Simulation summary

- amorphous In-Zn oxide (In:Zn = 5:1), O atom (bonded to 1 In and 3 Zn; 2.80 Å from the defect) at interstitial H (charge -1; as H on metal; nearest metals Zn at 1.8 Å, In at 2.0 Å, In at 3.3 Å, In at 3.3 Å and In at 3.4 Å): LAK on r2SCAN geometries (remark: such values missed their lab check; a learned potential made the glass; usually not the lowest form at this charge) C_Q(¹⁷O) -1.26 MHz
- single Sr atom on S-deficient freestanding monolayer 1T-TiS₂, with a closest pair of S atoms removed from the top and bottom surfaces: r2SCAN+rVV10 (remark: this method missed its lab check; includes a lasting relaxation of the sheet; the empty opening is metastable) binding strength at the deepest site, measured from the isolated atom (positive if bound) 4.92 eV, penetration transition-state energy vs. free atom -2.97 eV, most favorable site energy measured from bulk strontium -2.94 eV, transition-state energy for passing through the sheet, relative to bulk Sr -0.99 eV, relative energy of the deepest site (zero: adatom on pristine sheet) 0.07 eV, energy relative to an adatom on the pristine sheet at the transition state for passing through 2.02 eV
- bare NiSi(010), in the setting Pnma, whose b is the shortest axis, surface Si atom (bonded to 4 Ni and Si, and to Zr of the adsorbate; 0.2 Å above the adsorbate-free surface's top heavy atom) beside intact adsorbed Zr(NMe2)4, coverage 0.44 per nm²: r2SCAN+rVV10 (remark: the thin slab distorts; the surface is metastable, as it has a lower form; partly dissociated, with a bond stretched by over 18%) d_min(Si–Ni) 2.27 Å, distance from Si to its farthest bonded Ni neighbor 2.46 Å, interatomic distance between bonded Si atoms 2.49 Å, Si–Zr bond length to the adsorbate 3.01 Å
- AlN, Co(Al), q = +1, 5 unpaired spins: r²SCAN cobalt–nitrogen distance for the 3 closest nitrogen neighbors 1.90 Å, harmonic cobalt–nitrogen stretch constant for the 3 closest nitrogen atoms 8.6 eV/Å², d(Co–N) for the 4th nearest N atom 1.90 Å, Co–N stretching force constant for the 4th nearest N atom 7.3 eV/Å²
- the gas-phase dissociative ionization e⁻ + Pt(CO)3(CNMe) → Pt(CO)2(CNMe)⁺ + CO + 2 e⁻, CNMe: methyl isocyanide: B2GP-PLYP-D3(BJ)//ωB97X-D3(BJ) (remark: not checked against measurements) thermochemical threshold Eth(0 K) 8.30 eV
- gaseous tricarbonyl(nitrosyl)cobalt (Co(CO)3(NO)), C atom (bonded to O and Co; one of 3 alike), isolated molecular species: all-electron r2SCAN ΔSCF on r2SCAN+rVV10 geometries C 1s binding energy shift relative to C bonded to 4 H in gas-phase CH₄ 3.00 eV
- Cu [Fm3̄m, no. 225], Ga solute atom at the (111) surface, surface: vicinal (332) (unreconstructed), step: B (close-packed, triangular microfacet), terrace width: 11.7 Å, coverage: 1 Ga/7.6 Å of step, configuration: step-attached adatom: PBEsol (remark: converged only to about 0.04 eV) work function minus that of the bare surface 0.02 eV
- amorphous phase of In-Ga-Zn-O with 2:3:1 cation stoichiometry, Ga atom (bonded to 4 O; 3.65 Å from the defect) at interstitial H (charge -1; as H on metal; nearest metals Zn at 1.6 Å, Ga at 1.7 Å, Ga at 3.2 Å, Ga at 3.5 Å and Zn at 3.6 Å): r²SCAN (remark: such values missed their lab check; a learned potential made the glass; usually not the lowest form at this charge) ⁷¹Ga QCC (C_Q) 23.3 MHz, electric-field-gradient (EFG) asymmetry η 0.78
- interstitial O near the interface of amorphous HfO2 on amorphous InGa3Zn2O8, 4.1 Å into the amorphous HfO2 from interface 2, bonded to 2 Hf + 1 O at charge 0, bonded to 5 Hf at charge -2, Fermi level at the VBM of amorphous InGa3Zn2O8, against O2 molecules: HSE06 (remark: one site in one model; not converged with the cell's size; its depth differs with its charge; not checked against measurements) formation energy of the -2 charge state 4.86 eV
- InGaZnO4 [P2/m], Li on Zn's site next to Zn on Ga's site, Ga and Zn ordered in rows, charge -1, spin 1/2, about C1 symmetry, nucleus: In with 6 O at 2.14 to 2.25 Å, 3.11 Å from the atom with the most spin: HSE06 (remark: the isotropic part lacks core polarization) ¹¹⁵In HFC tensor principal value closest to zero -20.6 MHz, indium-115 hyperfine tensor eigenvalue with the second-largest absolute value -20.7 MHz, largest-magnitude principal value of the ¹¹⁵In hyperfine tensor -21.9 MHz
- HfZrO4 [Pc], La on Hf's site next to interstitial H, polar orthorhombic phase, Hf and Zr in alternate (001) planes, charge -2, C1 symmetry, local vibrational mode: the 3rd highest of 3: r²SCAN kinetic energy distribution (KED) fraction for the H atom in the defect 0.93, fractional contribution to the kinetic energy of the mode from one oxygen atom located 2.22 Å from the defect hydrogen 0.03
- hydroxylated anatase TiO2(001), with 4.7 terminal OH per nm², surface Ti atom (bonded to 5 O, and to Cl of the adsorbate; 1.6 Å below the adsorbate-free surface's top heavy atom; one of 3 alike) beside intact adsorbed HfCl4, coverage 0.78 per nm²: r2SCAN ΔSCF on r2SCAN+rVV10 geometries (remark: its lab check passed, but had no case like this; the real surface's full reconstruction is left out; its calibration, in a metal, may not carry over; less sure for a transition metal in a compound) Ti 2p3/2 BE (vs. E_vac of the adsorbate-free surface, one-point calibration to experiment) 463.32 eV